Computed values

r2SCAN+rVV10 run on P63/mmc Ti(0001) on P-3m1 CaI2(0001), fit 2 finished: shortest distance across = 2.80 Å, interface dipole = 1.17 eV
r2SCAN+rVV10 run on Im-3m Na(110) on F-43m GaSb(110) finished: shortest distance across = 2.93 Å, interface dipole = -1.73 eV
r2SCAN+rVV10 run on HoTl (100) deposited on KPrO2 (10-14) finished: shortest distance across = 2.12 Å, interface dipole = 3.20 eV
r2SCAN+rVV10 run on Fm-3m Au(100) on I4/mcm AgAuF4(101) finished: shortest distance across = 2.18 Å, interface dipole = -2.07 eV